Ag2WO4 in Pnnm, #58, missing oxygen atom (VO), 8h position, fractional coordinates 0.19, 0.42, 0.26
functional: HSE
charge-state transition level (2+/0) referenced to the VBM: 1.82 eV
charge-state transition level (2+/0) under the CBM: 1.08 eV
charge-state transition level (0/1−) referenced to the VBM: 2.43 eV
charge-state transition level (0/1−) under the CBM: 0.47 eV